Calculated properties

Calculations on the (010) surface of In(SeO3)(OH) in P-1 (ending in 2 O over Se, from the bulk band edges) with HSE06 yield an electron affinity χ of 2.71 eV.
Calculations on the (101) face of chalcopyrite As2BeSn (outermost layer Sn, subsurface As, from the bulk band edges) with HSE06 yield an electron affinity χ of 3.86 eV.
Calculations on the (110) face of AuInZr in #216 (outermost layer AuInZr, subsurface AuInZr, from the bulk band edges) with r2SCAN yield an electron affinity χ of 3.98 eV.
Calculations on the (010) face of BaFO5SeV in #61 (outermost layer F, subsurface Ba, from the bulk band edges) with r2SCAN yield an electron affinity χ of 2.95 eV.
Calculations on the (01-18) face of Mg3O4Zn in #166 (outermost layer Mg3O4Zn, subsurface Mg3O4Zn, from the bulk band edges) with r2SCAN yield an electron affinity χ of 1.14 eV.
With HSE06, we obtain for the (011) surface of ZnCoPdO4 in Imma (ending in half a plane of Pd over Zn, from the bulk band edges) an electron affinity χ of 4.09 eV.
Calculations on the (10-12) face of Ca6FeN5 in #193 (outermost layer Ca, subsurface N, Ca, N, Ca and N, from the bulk band edges) with r2SCAN yield an electron affinity χ of 1.50 eV.
With HSE06, we obtain for the (10-10) face of Bi2CaSr2 in #164 (outermost layer half a plane of Ca, subsurface SrBi, from the bulk band edges) an electron affinity χ of 2.25 eV.
With HSE06, we obtain for the (111) surface of Y2FeCrO6 in P21/c (ending in O over 3 O, from the bulk band edges) an electron affinity χ of 3.58 eV.
Calculations on the (01-12) face of In2S3 in #167 (outermost layer S, subsurface In, from the bulk band edges) with HSE06 yield an electron affinity χ of 5.35 eV.
Calculations on the (010) face of AsS2Te in #1 (outermost layer S, subsurface Te, from the bulk band edges) with r2SCAN+rVV10 yield an electron affinity χ of 3.98 eV.
Calculations on the (110) face of Ag2CdGeS4 in #31 (outermost layer Cd, subsurface S, from the bulk band edges) with HSE06 yield an electron affinity χ of 4.26 eV.
Calculations on the (001) face of PS4V in #12 (outermost layer 2 S, subsurface S, from the bulk band edges) with r2SCAN+rVV10 yield an electron affinity χ of 5.28 eV.
With r2SCAN, we obtain for the (103) face of BCuS2 in #122 (outermost layer S, subsurface B, from the bulk band edges) an electron affinity χ of 4.19 eV.
With r2SCAN, we obtain for the (11-23) surface of YSc3(BO3)4 in R32 (ending in half a plane of O over half a plane of Sc, B, 2 O, 2 O (out of 3 O), half a plane of B, Sc, 2 O, 2 O and B, from the bulk band edges) an electron affinity χ of 1.93 eV.
With r2SCAN, we obtain for the (10-17) face of Ca2SSe in #166 (outermost layer half a plane of S, subsurface Ca, from the bulk band edges) an electron affinity χ of 2.73 eV.
Calculations on the (110) face of GaNiTa in #216 (outermost layer GaNiTa, subsurface GaNiTa, from the bulk band edges) with HSE06 yield an electron affinity χ of 4.30 eV.
Calculations on the (010) face of C14H16CdN2O6S in #15 (outermost layer 2 H (out of H2S), subsurface 2 C (out of C6H4O4), 2 H, half a plane of C, 2 H, C4H4O4 (out of C6H4O4), S (out of H2S) and C2N2, from the bulk band edges) with r2SCAN+rVV10 yield an electron affinity χ of 2.22 eV.
Calculations on the (001) face of ClLaSe in #62 (outermost layer Cl, subsurface La, from the bulk band edges) with r2SCAN+rVV10 yield an electron affinity χ of 3.79 eV.
Calculations on the (100) face of AgF2O6S2 in #14 (outermost layer O, subsurface SOF, from the bulk band edges) with r2SCAN yield an electron affinity χ of 7.87 eV.
With r2SCAN, we obtain for the (001) face of graţianite (Bi2MnS4) (outermost layer S, subsurface Bi, from the bulk band edges) an electron affinity χ of 3.52 eV.
With r2SCAN, we obtain for the (201) face of cubic O3Y2 in #206 (outermost layer O, subsurface Y, YO2, 2 O and O, from the bulk band edges) an electron affinity χ of 1.40 eV. Experiment gives O3Y2 (Ia-3) an electron affinity of 1.84 eV.
With HSE06, we obtain for the (001) face of HfSe3 in #11 (outermost layer 2 Se, subsurface Hf, from the bulk band edges) an electron affinity χ of 4.83 eV.
With r2SCAN+U, we obtain for the (010) surface of VO in Pmmn (ending in VO over VO, from the bulk band edges) an electron affinity χ of -0.11 eV.
With HSE06, we obtain for the (0001) face of dolomite-type B2MgO6Sn (outermost layer half a plane of Mg, subsurface BO3, from the bulk band edges) an electron affinity χ of 1.04 eV.
With HSE06, we obtain for the (001) face of Lu2O7Si2 in #96 (outermost layer half a plane of Lu2Si2O2, subsurface O, O, O, O, O, Lu2Si2O2, O, O, O, O, O, Lu2Si2O2, O, O, O, O, O and Lu2Si2O2, from the bulk band edges) an electron affinity χ of 0.30 eV.
With r2SCAN+rVV10, we obtain for the (110) face of Bi3InS6 in #36 (outermost layer S, subsurface Bi, from the bulk band edges) an electron affinity χ of 4.38 eV.
With HSE06, we obtain for the (211) face of HfO4Zr in #109 (outermost layer O, subsurface Hf, O, O and Hf, from the bulk band edges) an electron affinity χ of 2.34 eV.
Calculations on the (10-10) surface of BaGeF6 in R-3m (ending in F (out of 3 F) over 2 F (out of 3 F) and BaGe, from the bulk band edges) with r2SCAN yield an electron affinity χ of 2.55 eV.
With HSE06, we obtain for the (100) surface of C6H6Cl2FeN2S2 in C2/c (ending in H over C, from the bulk band edges) an electron affinity χ of 1.15 eV.
With HSE06, we obtain for the (10-10) face of Ga5La3O14Sn in #150 (outermost layer Ga, subsurface O, from the bulk band edges) an electron affinity χ of 3.58 eV.
Calculations on the (110) face of chalcopyrite GeN2Zn (outermost layer N, subsurface ZnGe, from the bulk band edges) with HSE06 yield an electron affinity χ of 3.70 eV.